Within MACE-MPA-0 (machine-learned potential), Cr2VTa5 (space group I4/mmm) ((110) plane strained biaxially by +4.5%, remaining dimensions unchanged) is found to have an E(ε) − E(0) of 84.31 meV/atom and an average in-plane stress (σxx + σyy)/2 (tensile > 0) of 16.53 GPa.